Calculated properties

IrGe2 (I4/mcm) by GGA-PBEsol → theoretical E_gap 0.00 eV
RbSbO2 (C2/c) by HSE → theoretical E_gap 3.20 eV
ditungsten boride (I4/mcm), -0.75% (110) biaxial strain by HSE → theoretical E_gap 0.00 eV; vs expt.: unstrained W2B (I4/mcm): band gap = 0 eV (a metal, no gap)
GaInTe2S (Cm) by LDA (remark: doubtful: the gap is so narrow that the bands may be crossed or inverted) → theoretical E_gap 0.14 eV
Zn3Hg2MgO6 (P3m1) by r²SCAN → theoretical E_gap 0.00 eV
Be4Se3S (Amm2) by AM05 → theoretical E_gap 2.70 eV
MoPb2 (I4/mcm) by WC → theoretical E_gap 0.00 eV
Nb2CSi (Pmn2_1) by LDA → theoretical E_gap 0.00 eV
Cu4CoTa (F-43m), in the TaIrCu4 lattice by HSE → theoretical E_gap 0.00 eV
bixbyite gallium(III) oxide, under 1.5 GPa by optB88-vdW → theoretical E_gap 2.65 eV; vs expt.: Ga2O3 (C2/m) at ambient pressure: band gap = 4.87 eV (single crystal)
AgRhTe4 (P2/m) by AM05 → theoretical E_gap 0.00 eV
Pb4Se2STe (Cm), +1% uniaxial strain along [001] by HSE → theoretical E_gap 0.86 eV
Mg3RbKGeP4 (P2) by GW (G0W0 from HSE06) → theoretical E_gap 2.20 eV
GaCu5 (Cmmm), +2% (001) biaxial strain by r²SCAN-L → theoretical E_gap 0.00 eV
AlSb (F-43m), -3% uniaxial strain along [111] by LMBJ → theoretical E_gap 1.32 eV; vs expt.: unstrained AlSb (sphalerite, F-43m): band gap = 1.58 eV (300 K, indirect)
Al3Pd2Y (P6/mmm), +3% (10-10) biaxial strain by v2-sregTM → theoretical E_gap 0.00 eV
CuMgCsSe2 (Cmme) by DD-r²SCANH → theoretical E_gap 4.05 eV
Ga4InP2As3 (R3m) by LDA → theoretical E_gap 0.34 eV
TiAs2O6F2 (P-3) by r²SCAN+D3(BJ) → theoretical E_gap 3.73 eV
Ru2NiAl3 (P-3m1), +4.5% biaxial strain in the (0001) plane by HSE → theoretical E_gap 0.00 eV
ScNb2Al (P4/mmm) by HSE → theoretical E_gap 0.00 eV
Ag2Pd2Al3 (Imm2) by AM05 → theoretical E_gap 0.00 eV
Al2RuTi (F-43m), under 8 GPa by GGA-PBEsol → theoretical E_gap 0.57 eV
K2MoF5 (P4/mmm) by DSH (remark: not the ground state) → theoretical E_gap 7.46 eV